{"formula": "interstitial hydrogen near the interface between GeO2 and Ge(001)", "case": "3.7 Å into the amorphous GeO2 from interface 1, bonded to 1 O at charge +1, bonded to 1 O at charge -1", "xc": "HSE06 hybrid DFT", "remark": "one site in one model; the H stays a proton, with its electrons on the stack's own atoms; this method missed its lab check", "(+1/0) charge transition level above the Ge VBM [eV]": 0.61, "(+1/0) charge transition level below the CBM of Ge [eV]": 0.06, "(+1/0) charge transition level above the a-GeO2 VBM [eV]": 4.05, "E_C − E_t (+1/0, a-GeO2) [eV]": 1.14}